First-principles data

## LuAu$_{3}$ (Pmmn)
r2SCAN results
DOS at E$_{F}$ with SOC: 0.34 per eV per atom

## Y$_{3}$Au$_{2}$Al$_{4}$ (C2/m)
r2SCAN results
reflectivity (450 nm): 46 %
reflectivity (550 nm): 48 %
reflectivity (633 nm): 55 %
reflectivity (650 nm): 57 %

## Li$_{3}$SmS$_{3}$ (R-3)
r2SCAN results
hole effective mass in the ab plane: 2.2 m_e
m$_{h}$* along c: 0.51 m_e

## Ag$_{7}$Sb (Fm-3m)
r2SCAN results
ω$_{p}$: 6.01 eV
Fermi velocity v$_{F}$ (rms): 10.8 ×10⁵ m/s
product of resistivity and mean free path: 15.1 ×10⁻¹⁶ Ω m²

## CaCo$_{2}$Mn$_{4}$O$_{12}$ (P1)
r2SCAN+U+rVV10 results
n(Co 3d) per atom summed over filled states: 7.2
centroid of the occupied Co 3d PDOS (E$_{VBM}$ = 0): -2.15 eV
n(Mn 3d) per atom summed over filled states: 4.8
centroid of the occupied Mn 3d PDOS (E$_{VBM}$ = 0): -4.16 eV
n(O 2p) per atom summed over filled states: 4.9
centroid of the occupied O 2p PDOS (E$_{VBM}$ = 0): -3.33 eV

## MgWO$_{4}$ (magnesium wolframate) (C2/c)
r2SCAN+rVV10 results
stiffness matrix element C$_{44}$: 37.7 GPa
stiffness matrix element C$_{55}$: 78.4 GPa
stiffness matrix element C$_{66}$: 37.4 GPa
stiffness matrix element C$_{15}$: -4.3 GPa
stiffness matrix element C$_{25}$: 3.2 GPa
stiffness matrix element C$_{35}$: -2.7 GPa

## CaRuVO6 (P-31c)
r2SCAN results
mass per unit volume: 4.35 g/cm³

## Ti$_{2}$V$_{3}$Cr (R-3m)
r2SCAN results
ε″ (interband, 3 eV): 18
ε″ (interband, 5 eV): 8.6

## palmierite-type tribasic barium phosphate
r2SCAN results
rigidity modulus: 37.3 GPa
tensile modulus: 96.9 GPa
lateral contraction ratio ν: 0.30
mass per unit volume: 5.22 g/cm³
bulk modulus −V(∂P/∂V): 80.3 GPa
elastic anisotropy index Aᵁ: 0.50
measured: density 5.25 g/cm³

## Sr$_{2}$CeHfO$_{6}$ (P2$_{1}$/c)
HSE06 results
calculated E$_{gap}$: 4.3 eV

## TiTa5 (Cmmm)
r2SCAN results
Ti 3d contribution to N(E$_{F}$) in states per eV per Ti atom: 1.37
Ta 5d contribution to N(E$_{F}$) in states per eV per Ta atom: 1.03

## Ba$_{3}$Cu$_{2}$Zn (P4/mmm)
r2SCAN results
CIE L*: 68
a* value: -3
b* coordinate in CIELAB colour space: -17
CIELAB chroma: 18